Formula; Symmetry; Functional; Remark; Magnetic moment [Bohr magnetons per atom]
Ti₉O₄N₇; P3̄m1; r²SCAN; -; 0.00
Hf₂Bi; I4/mmm; r2SCAN+rVV10; -; 0.00
Al₄(P₂S₆)₃; C2; r2SCAN+rVV10; -; 0.00
delta1-MoN; -; PBEsol; -; 0.00
BaPtAu₄; P6̄m2; r²SCAN; -; 0.00
TiVRe10N6; P-6m2; r²SCAN; -; 0.00
NiGe; Cmcm; r²SCAN; -; 0.00
Sm₂Ti₃O₉; P3̄c1; r²SCAN; 4f moments left out; 0.00
Li₂Mg₃Hg₃SiS₉; Cm; r2SCAN+rVV10; -; 0.00
CeBiHf₆Si₈O₃₂; I4̄; r²SCAN; the magnetic order is undecided; 0.01
BaHfZrOs₃PtAl₂; Pmmn; PBEsol; -; 0.00
Fe₂Ni₃Al; P4/mmm; r²SCAN; -; 1.22
Ca₄V₂O₉; P2₁/c; r2SCAN+U; -; 0.00
LiPb₃SiSe₄Cl₃; P6₃; HSE06; -; 0.00
FeCoPt2; P4/mmm; r²SCAN; -; 1.50
Sr16MnCr7W8O48; I4/m; r2SCAN+U; the magnetic order is undecided; 0.06